chlorinated α-Al2O3(0001) surface holding 5.1 bridging OH and 5.1 terminal Cl per nm², C atom (in C9H24HfN3; bonded to 2 H, N and C; one of 3 alike) of the adsorbed product of the step O-H* + Hf(NEtMe)4 → O-Hf(NEtMe)3* + HNEtMe, coverage 0.73 per nm²
functional: r²SCAN ΔSCF on r²SCAN+rVV10 geometries
remark: its lab check passed, but had no case like this; the product may have lower forms
C 1s binding energy (referenced to the vacuum level of the adsorbate-free surface, calibrated to one measured line): 292.30 eV

bare monoclinic ZrO2(001), ordered monolayer of the phosphonic acid C12H27O3P (R-PO(OH)2 → RPO3H* + H*, R = dodecyl, H* on a surface anion)
functional: BEEF-vdW on rev-vdW-DF2 geometries
remark: this kind of calculation missed its lab check; at one density or more, includes a rearrangement of the surface; at one density or more, protons moved, so the layer isn't quite the equation's product
energetically most favourable coverage on a per-molecule basis, of 2.48 and 3.73: 2.48 molecules/nm²

4H-SiC (space group P63mc), V on C's site, 4H polytype, quasi-cubic (k) C site, charge +3, V relaxed off the site, like an interstitial beside a vacancy
functional: PBEsol (partly with r²SCAN force constants) + T-matrix
remark: not checked against measurements; the defect's scattering is probably a little low; a charged defect's resonance can depend on the cell's size; from a small supercell, whose images affect the defect strongly
lowest frequency of resonant phonon scattering, identified from phase shifts, sharp or broad: 4.1 THz

amorphous In-Ga-Zn oxide (In:Ga:Zn = 2:1:2), O atom (bonded to 3 In and 1 Zn at 2.06 to 2.23 Å), defect-free, quenched sample 5
functional: r²SCAN with semicore states
remark: such values missed their lab check; a learned potential made the glass
¹⁷O C_Q: -3.73 MHz